Compound & Case & Method & Remark & Result \\
\hline
amorphous InGaZnO4 with a surface OH density of 6.9 nm⁻² & surface Ga atom (bonded to 5 O; 4.4 Å below the adsorbate-free surface's top heavy atom) beside intact adsorbed TiCl4, at a coverage of 0.86/nm² & PBEsol ΔSCF on r²SCAN+rVV10 geometries & its lab check passed, but had no case like this; one small patch, and a learned potential made the glass; the surface is metastable, as it has a lower form; its calibration, in a metal, may not carry over; a bond of the surface opens & gallium 2p3/2 ionisation energy referred to the adsorbate-free surface's vacuum level after calibration against a single measured line 1121.88 eV \\
silanol-terminated SiO2 (α-cristobalite, (101) face) with 4.9 single ≡Si–OH sites per nm² & surface O atom (bonded to Si, and to Hf of the adsorbate; 0.4 Å below the adsorbate-free surface's top heavy atom) beside the adsorbed product of the step O-Hf(NEtMe)3* + O3 → O-Hf(NEtMe)2(NMeCHMe-OOOH)* (earlier: Hf(NEtMe)4 binds at O-H and loses NEtMe as HNEtMe), at a coverage of 0.61/nm² & PBEsol ΔSCF on r²SCAN+rVV10 geometries & its lab check passed, but had no case like this; the product may have lower forms & oxygen 1s ionisation energy referred to the adsorbate-free surface's vacuum level after calibration against a single measured line 536.39 eV; O 1s BE shift from the substrate signal -1.55 eV \\
sinoite (disilicon dinitride oxide) & V_O–Al_Si center, charge 0, spin 1/2, about C1 symmetry, nucleus: Si with 1 O at 1.62 Å and 3 N at 1.72 to 1.74 Å, 3.02 Å from the atom with the most spin & HSE06 & this charge is never the stable one; the isotropic part lacks core polarization & eigenvalue of A(²⁹Si) closest to zero -10.4 MHz; ²⁹Si hyperfine parameter A_2 (principal values ordered by magnitude) -10.7 MHz; ²⁹Si HF tensor principal value A_ii (largest in magnitude) -14.5 MHz \\
beta-silicon nitride & Fe_i, M_tot = 2 μ_B at q = 0, M_tot = 3 μ_B at q = -1, metastable state at q = 0 & DD-r²SCAN & a lower electronic state was found & charge-state transition level (-/0) referenced to the VBM 3.27 eV; charge-state transition level (-/0) under the CBM 3.68 eV \\
clean (10-10)-oriented GaN surface & intact adsorbed aniline, at a coverage of 1.01/nm² & r²SCAN on r²SCAN+rVV10 geometries & - & vacuum level (VL) shift due to the adsorbate, referenced to the adsorbate-free surface -1.17 eV \\
dissociation of TaF2(OH)⁺ into TaF2 and OH⁺ in the gas phase & - & ωB97M-V//ωB97X-D3(BJ) & not checked against measurements; a ground state's spin is unsure & ΔE_diss(0 K) 11.09 eV \\
gaseous Sc(C2H5)Cl2 & - & ωB97X-D3(BJ) & - & total dipole moment 3.09 D \\
Si(NHSiH3)2(NH2)-NHSiH3 (silicon nitride cluster model) + HF2⁻ in water at the first intermediate of Si-N cleavage & 3 further explicit waters, etchant at 1 mol/L, associative path; at this point: adduct & B3LYP-D4/C-PCM & - & Si–N distance to the leaving group 1.743 Å; length of the new Si-F bond 1.753 Å; new bond–leaving group bond angle 89 degrees \\
amorphous indium-gallium oxide (1:5 In:Ga) & Ga atom (bonded to 6 O; 3.74 Å from the defect) at interstitial H (charge -1; as H on metal; nearest metals Ga at 1.7 Å, In at 2.0 Å, Ga at 3.1 Å, Ga at 3.2 Å and Ga at 3.2 Å) & r2SCAN & such values missed their lab check; a learned potential made the glass; usually not the lowest form at this charge; includes a lasting rearrangement of the glass & ⁷¹Ga C_Q -8.1 MHz; η_Q 0.66 \\
thermal atomic layer deposition of Ru on Ru(0001) using Ru(CO)5, NH3 and H2, pulsed in that order & doses: 10 Pa for 2 s then 100 Pa for 10 s then 100 Pa for 10 s, with 5 s purges & a mean-field microkinetic model on r²SCAN+rVV10//rev-vdW-DF2 (worse than guessing on published processes) & this model missed its lab check; the model has no sink for the precursor's carbon, so any that stays limits growth; no sign that the precursor is stable & upper temperature limit of the ALD window (scanned from 50 to 400 °C) 75 °C \\
the reaction CH3CH2CH2CH2* → CH3CH2CH2CH* + H* on Al-terminated θ-CuAl2(001) & - & optB88-vdW//rev-vdW-DF2 & not checked against measurements & reaction energy with each species adsorbed separately 0.00 eV \\
a free-standing (001) film of 6 cation layers cut from polar orthorhombic (Pca21) HfO2 & polar axis c, at -1.5% biaxial strain, with 1 × (OH⁻ added on the positive face and H⁺ added on the negative face) per 25 Å² cell & r²SCAN+rVV10 & not checked against measurements & average M–O_2c bond length on the positive polar face 1.98 Å; mean Bader partial charge on oxygen atoms bridging 2 cations at the face toward which the polarization points -1.28 e; average M–O_4c bond length on the positive polar face 2.18 Å; mean Bader partial charge on oxygen atoms bridging 4 cations at the face toward which the polarization points -1.35 e; mean metal–OH distance for OH bonded to 2 metal atoms at the positive polar face 2.21 Å; mean Bader charge on OH bonded to 2 cations at the positive polar face -0.70 e \\